Simulation summary

According to r2SCAN, an ordered substitutional alloy with Al occupying 1/2 of the Ga sites in gallium nitride (GaN) (P63mc, No. 186) (wurtzite, charge-neutral GaAlN2 cell, space group P3m1, Al occupying entire (0001) planes, (10-10)[-12-10] shear with all other stress components relaxed) (remark: not checked against measurements; earlier instabilities weren't tested) has a theoretical strength in shear τth (first local maximum of the Cauchy stress) of 20.6 GPa, a γ_eng at τ_peak of 24.5 % and an ideal shear strength change (τ_alloy − τ_host)/τ_host of -0.4 %.